We ran HSE06 on the point defect Al_C in C in Fd-3m, no. 227 (in the q = -1 charge state) and found that its distance from Al to C (the 4 nearest C) is 1.76 Å and its stretching force constant between Al and C (the 4 nearest C) is 28.9 eV/Å².